Computed values

GGA-PBE run on NbS₂Se₂W (#187), antimony on the tungsten site (Sb_W), 25% Sb-doped (remark: doubtful) finished: DOS within ~0.4 eV of E_F = 0.539 states/eV per atom
GGA-PBE run on InBP2 (R3m) finished: DOS within ~0.4 eV of E_F = 0.094 states/eV per atom
GGA-PBEsol run on Pd3In2PCl (R3m), neutral In-on-Cl antisite, 28-atom cell finished: DOS within ~0.4 eV of E_F = 0.392 states/eV per atom
GGA-PBE run on Hf₃Re₆V₂Zr (#156) finished: DOS within ~0.4 eV of E_F = 0.767 states/eV per atom, mixing energy relative to Hf₂VRe₃ and Zr₂VRe₃ in the P63/mmc structure = -0.087 meV atom⁻¹
PBE+D3(BJ) run on AgCa (#63) finished: DOS within ~0.4 eV of E_F = 0.557 states/eV per atom
GGA-PBE run on ZrSiC2 (Pmc21) finished: DOS within ~0.4 eV of E_F = 0.058 states/eV per atom
DFT-LDA run on InGa2As2Sb (P3m1), Te substituting for As (next to 1 Ga and 3 In), 12.5% Te finished: DOS within ~0.4 eV of E_F = 0.133 states/eV per atom
r²SCAN+D3(BJ)-ATM+SOC run on Mo₃S₈V (#25) finished: DOS within ~0.4 eV of E_F = 0.229 states/eV per atom
GGA-PBE run on BaSrNb2O6 (P4/mmm) finished: DOS within ~0.4 eV of E_F = 0.259 states/eV per atom
AM05 run on Mo₂N₅TaW₂ (#156) finished: DOS within ~0.4 eV of E_F = 0.475 states/eV per atom
DFT-LDA run on Mg₂Y Laves phase finished: DOS within ~0.4 eV of E_F = 1.122 states/eV per atom
GGA-PBEsol run on CNTi₂ (#166), selenium on the nitrogen site (Se_N), 14.3% Se-doped finished: DOS within ~0.4 eV of E_F = 0.338 states/eV per atom
r²SCAN+rVV10 run on MoNbSe₈W₂ (#25), neutral niobium interstitial (Nbᵢ), 24 atoms/cell (remark: doubtful: the cells may differ in a second way, such as a distortion that only some of them made, so their differences needn't come from the stated change) finished: DOS within ~0.4 eV of E_F = 0.290 states/eV per atom
DFT-LDA run on C₂NbSi (#160), neutral silicon antisite on the carbon site (Si_C) (next to 3 Nb and 1 Si), 28 atoms/cell finished: DOS within ~0.4 eV of E_F = 0.386 states/eV per atom
GGA-PBEsol run on A15 triniobium tin, arsenic on the tin site (As_Sn), 25% As-doped (remark: doubtful) finished: DOS within ~0.4 eV of E_F = 0.899 states/eV per atom
GGA-PBEsol run on Li5Al4 (P-3m1), Zn substituting for Al (next to 4 Al and 10 Li), 1 in 16 finished: DOS within ~0.4 eV of E_F = 0.180 states/eV per atom